Calculated properties

tetragonal MoSiC<sub>2</sub> in P-4m2, No. 115
functional: AM05
calculated band-gap energy: 0.0 eV

trigonal magnesium germanium arsenide in P3m1, No. 156
functional: DFT (PBEsol)
calculated band-gap energy: 0.0 eV

tetragonal K<sub>2</sub>HCl in P4/mmm, No. 123
functional: r²SCANh
calculated band-gap energy: 4.8 eV

trigonal SrMg<sub>2</sub>N<sub>2</sub> in P-3m1, No. 164
functional: DFT (PBE)
calculated band-gap energy: 1.8 eV